Calculated properties

An In atom (bonded to 5 O; 3.95 Å from the defect) at interstitial H (charge -1; as a hydroxyl; nearest metals Ga at 2.5 Å, Ga at 2.6 Å, Zn at 2.6 Å, In at 2.8 Å and Ga at 2.8 Å) in amorphous In-Ga-Zn oxide (In:Ga:Zn = 1:2:1) was studied in r2SCAN (remark: not checked against measurements; a learned potential made the glass; it may ionize in a larger cell; metals trap two of the electrons, and in HSE06 such forms are almost never as stable as charge +1; without the cell's charged background, about 0.2 eV higher per unit of positive charge; with the core hole its sign may differ), where its initial-state In 1s core-level binding energy shift relative to the In average in the defect-free film equals 0.04 eV and its initial-state In 1s core-level binding energy shift relative to the same atom in the defect-free structure equals 0.01 eV.